intermetallic Hf5Co2Au (I4/mcm, No. 140), Cu substitutional on Au, 1 in every 4 substituted
functional: vdW-DF-cx
DOS within ~0.4 eV of EF: 0.979 states/eV per atom